Task: estimate the MACE-MPA-0 (machine-learned potential) result for neutral Ga_As (next to 1 Al and 3 Ga) in CuPt-ordered AlGaAs₂ (64-atom host supercell, chemical potentials taken from the elemental phases).
Answer: formation energy 1.55 eV

Task: estimate the PBE+D3(BJ) result for neutral V_Sb (next to 3 Se and 3 Te) in BiSbSeTe₂ in Cm (30-atom host supercell, chemical potentials taken from the elemental phases).
Answer: formation energy 1.91 eV

Q: What does PET-MAD-S 1.6 (machine-learned potential) give for neutral V_Sr in Au₅Sr in P6/mmm (54-atom supercell, Au-rich conditions)?
A: The formation energy is 0.57 eV.

Q: What does PBEsol give for neutral V_S in In₂SiS in R3m (28-atom host supercell, chemical potentials taken from the elemental phases) (remark: doubtful: it includes the strain energy of another functional's geometry)?
A: The formation energy is 1.72 eV.

Task: estimate the MACE-MPA-0 (machine-learned potential) result for neutral Ga_Cd in spinel Ga₂CdO₄ in Fd-3m (28-atom host supercell, chemical potentials taken from the elemental phases).
Answer: formation energy -1.20 eV

Q: What does PBEsol give for a neutral Si interstitial in Pt2Si in I4/mmm (24-atom cell, Si-rich)?
A: The formation energy is 2.14 eV.

Q: What does LDA give for a neutral Se vacancy (site 2 of 3) in Ge8S2Se3Te3 in Pm (32-atom cell, from the pure elements) (remark: doubtful: it includes the strain energy of another functional's geometry)?
A: The formation energy is 2.50 eV.

Task: estimate the PBEsol result for neutral Agᵢ in Ag₃Li₃Cl₅Br in P3m1 (36-atom host supercell, chemical potentials taken from the elemental phases).
Answer: formation energy 1.90 eV